First-principles data

Crystal & Symmetry & System & Theory & Smallest-magnitude principal value of the ¹³C hyperfine tensor [MHz] & Principal ¹³C hyperfine coupling constant of intermediate magnitude [MHz] & Largest-magnitude principal value of the ¹³C hyperfine tensor [MHz] & Core spin-polarisation contribution to the ¹³C Fermi contact term [MHz] \\
\hline
beta-silicon carbide & - & complex formed by an O-on-C substitution and a vacancy on the Si sublattice ($\mathrm{O_{C}}$–$\mathrm{V_{Si}}$), 3C polytype, charge 0, spin 1, about C3v symmetry, nucleus: C with 4 Si at 1.88 to 1.91 Å, 2.98 Å from the atom with the most spin, mean of 6 alike & HSE06 & 4.82 & 4.86 & 9.96 & -1.65 \\
C & Fd-3m & Mg on C's site, charge 0, spin 1, about C3v symmetry, nucleus: C with 4 C at 1.53 to 1.54 Å, 3.7 Å from the atom with the most spin, mean of 6 alike & HSE06 & 1.93 & 2.06 & 4.30 & -0.60 \\